We ran HISS on the (100) surface plane of La-Pt-Ga compound LaPtGa₃ (No. 107) (6.5 Å film) and found that its work function is 4.1 eV.
We ran r²SCAN on the (101̄0) surface plane of Co-In compound CoIn₈ (No. 189) (13.5 Å film) and found that its work function is 4.1 eV.
We ran HSE06 on a (001) surface slab of YS (yttrium sulfide) (about 11 Å thick) (remark: doubtful: this k-mesh is coarse for a metal) and found that its work function is 2.1 eV.
We ran PBEsol on the (110) surface plane of Pt-Au compound Pt₄Au₅ (No. 139) (12.1 Å film) and found that its work function is 5.7 eV.
We ran r²SCAN on the (100) surface plane of V-Cr compound V₈Cr (No. 139) (8.8 Å film) and found that its work function is 3.8 eV.
When the (100) surface of ScAl2Si (I-4m2) (7.7 Å film) is calculated with r²SCAN, the work function is 3.9 eV.
We ran PBEsol on a (110) film of YAuAgIn (about 10 Å thick, with Cd for the outermost Ag) and found that its work function is 4.0 eV.
When the (100) surface plane of Ir-Pt compound Ir₅Pt (No. 65) (5.8 Å film) is calculated with r²SCAN, the work function is 5.5 eV.
When a (112̄0) surface slab of Ba-La-Au compound BaLaAu₄ (about 7 Å thick (on the ordered crystal's own axes)) is calculated with TM, the work function is 3.4 eV.
When the (100) surface plane of Ta₂CoSi₂ (tantalum cobalt silicide) (No. 12) (12.6 Å film) is calculated with PBEsol, the work function is 4.4 eV.
When the (100) surface plane of Ag-Al compound AgAl₃ (No. 129) (5.7 Å film) is calculated with LDA, the work function is 4.3 eV.
We ran HSE06 on the (101̄0) surface plane of Ca₃CuIn₃Si₂ (calcium copper indium silicide) (No. 189) (18.7 Å film) (remark: doubtful) and found that its work function is 3.1 eV.